Simulation summary

According to r²SCAN, Hf3GeO8 in I-42m, #121 has an ion-clamped dielectric constant of 4.52, a min ω_opt(Γ) of 89 cm⁻¹ and a frequency of the highest optical mode at the Γ point (LO–TO splitting included) of 795 cm⁻¹.